| Crystal | Symmetry | Method | Result |
|---|---|---|---|
| Hf₂Ir₂Sn | P4/mbm, #127 | r2SCAN | mean Bader charge (Hf) 1.77 e; mean Bader charge (Ir) -1.73 e; mean Bader charge (Sn) -0.07 e |
| ZrTi₃In₂N₂ | P3m1, #156 | r2SCAN | mean Bader charge (Zr) 1.29 e; mean Bader charge (Ti) 1.44 e; mean Bader charge (In) -0.86 e; mean Bader charge (N) -1.95 e |
| 2H delafossite AgInO₂ | - | r2SCAN | mean Bader charge (Ag) 0.51 e; mean Bader charge (In) 1.95 e; mean Bader charge (O) -1.23 e |
| Tl2CdSnBr6 | R3 | r2SCAN+rVV10 | mean Bader charge (Tl) 0.72 e; mean Bader charge (Cd) 1.08 e; mean Bader charge (Sn) 1.22 e; mean Bader charge (Br) -0.63 e |